First-principles data

Hf2STe3 (space group C2/m) (+3% biaxial strain in the (100) plane) was studied in HSE06+D3(BJ), where its calculated energy gap equals 0.47 eV.
Sc₂Pd₄ZnIn (space group R-3m) ((11-20)-plane biaxial strain: +1.5%) was studied in r²SCAN, where its V/N equals 16.9 A^3/atom.
Within PET-OMAD-S (machine-learned potential), Sn4Cd3PbSe2Te6 (space group Pm) (remark: without LO-TO splitting) is found to have an ω_max(Γ) of 138 cm-1.
Within r2SCAN+rVV10, Ti₂CrPt (space group Ama2) (remark: not the ground state; doubtful) is found to have a DOS near E_F (about ±0.2 eV) of 0.674 states/eV per atom, a spin polarisation in the vicinity of the Fermi level of -26.87 % and a largest local magnetic moment (spin contribution) of 2.437 μB.